Calculated properties

At the Stillinger-Weber (force field) level, rhombohedral ordered CdS0.5Se0.5 (R3m) (under biaxial strain of +1% in the (0001) plane) shows an elastic strain energy of 2.016 meV per atom and an average in-plane normal stress (+ tensile, − compressive) of 1.216 GPa.

According to DFT-r2SCAN, orthorhombic ordered PbTi0.5Zr0.5O3 (Amm2) has a computed smallest valence-to-conduction band gap at the same k-point of 2.610 eV.

At the DFT-PBE level, trigonal ordered Mg0.5Zn0.5O (P3m1) (under uniaxial strain of +1.6% in the [0001] direction) shows a lattice constant a of 3.283 Å, a c-axis lattice parameter of 15.89 Å, a ρ_calc of 4.087 g cm⁻³, a mean nearest-neighbour (NN) spacing of 1.999 Å, a shortest Zn nearest-neighbour distance of 2.006 Å and a maximum first-shell bond length around zinc of 2.024 Å.

At the DFT-PBE level, CaFCl (P63/mmc) (+0.75% uniaxial strain along [1-100]) shows a lattice constant a of 3.942 Å, a c-axis lattice parameter of 8.402 Å, a ρ_calc of 2.795 g cm⁻³, a mean nearest-neighbour (NN) spacing of 2.536 Å, a shortest F nearest-neighbour distance of 2.267 Å and a maximum first-shell bond length around fluorine of 2.272 Å.

According to DFT-PBE, orthorhombic Ge2 Hf1 O8 Si1 (Cmmm) has a CBM effective mass of 0.33 m_e.

According to DFT-PBE, trigonal Co1 Ni1 Pd1 (P3m1) (under biaxial strain of -1% in the (11-20) plane) has a lattice constant a of 2.618 Å, a c-axis lattice parameter of 6.233 Å, a ρ_calc of 9.967 g cm⁻³, a mean nearest-neighbour (NN) spacing of 2.491 Å, a shortest Ni nearest-neighbour distance of 2.427 Å and a maximum first-shell bond length around nickel of 2.659 Å.

At the PET-MAD-S 1.6 (machine-learned potential) level, rhombohedral Cl8 Hf3 Na2 (R3m) shows an E_form of -1.7 eV/atom.

At the DFT-PBE level, rhombohedral ordered Rb0.5Na0.5F (R-3m) (fixed CsNaF2 cell) shows a computed bandgap of 5.1 eV.

According to DFT-r2SCAN, trigonal Se1 Te5 Zn6 (P3m1) (under uniaxial strain of +2% in the [1-100] direction) has a computed bandgap of 1.1 eV.

At the DFT-r2SCAN level, orthorhombic Pb1 S1 Sn1 Te1 (Pmm2) (under biaxial strain of -1.5% in the (001) plane) shows a cell volume per atom of 31 A^3/atom.

According to GFN1-xTB (tight binding), orthorhombic ordered W0.25Mo0.75S2 (Imm2) (+3% equibiaxial strain in (010), other strain components zero) has a computed smallest valence-to-conduction band gap at the same k-point of 1.112 eV.

At the DFT-PBEsol level, tetragonal Mn1 Te2 Zn1 (P-4m2) (under biaxial strain of -0.75% in the (001) plane) shows a CBM effective mass of 0.65 m_e.

According to DFT-PBE, a sheet of Au1 H1 O2 (uniaxially strained by +0.75% along a shortest lattice vector) (remark: doubtful) has an EA of 5.0 eV.

At the DFT-PBEsol level, Mo4GaSe8 (F-43m) (+1% biaxial strain in the (111) plane, other dimensions held) (remark: doubtful: the cells may differ in a second way, such as a distortion that only some of them made, so their differences needn't come from the stated change) shows a net spin moment of 0.1 μB per atom.

At the DFT-PBE level, LaIn2N3 (P-3m1) shows a lowest optical-branch frequency at the BZ center (negative for an imaginary mode) of 68.03 cm⁻¹.

At the HSE06@PBE level, a sheet of ordered In0.5Ga0.5Se (biaxial in-plane strain ε = +3%) shows an EA of 4.2 eV.